HISS gives a Ptᵢ center in hexagonal gallium mononitride (net spin moment: 1 μB for charge +1, 0 μB for charge 0) (remark: from an extrapolated curve; such barriers missed their lab check, and real ones can be far lower) a classical barrier to hole trapping by the defect in charge state 0, from configuration-coordinate curves of 0.60 eV.
LAK on r2SCAN geometries gives an O atom (bonded to 3 In and 1 Ga; 3.57 Å from the defect) at an O vacancy holding one H (charge +1; as H on metal; the missing O was bonded to 1 In, 1 Ga and 1 Zn; nearest metals Ga at 2.0 Å, In at 2.3 Å, Zn at 2.5 Å, Ga at 2.8 Å and Ga at 3.2 Å) in InGaZnO₄ with an amorphous structure (remark: such values missed their lab check; a learned potential made the glass) an electric quadrupole coupling constant C_Q of the O-17 nucleus of 2.06 MHz.